compound, space group, method, remark, result
TmAu2, I4/mmm, r2SCAN, 4f moments left out, magnetic moment per atom 0.00 μ_B/atom
LaIrSi3, I4mm, PBEsol, -, phonon-limited resistivity along the most conductive direction at room temperature 24.80 μΩ·cm; resistivity anisotropy ρ_max/ρ_min 1.01; ρph(77 K) from Ziman's resistivity formula 2.96 μΩ·cm; phonon-limited temperature coefficient of resistivity α (300 K) 0.39 % per K; electron mean free time in the Drude model at room temperature 12.5 fs; ħω_p (PBEsol) 3.96 eV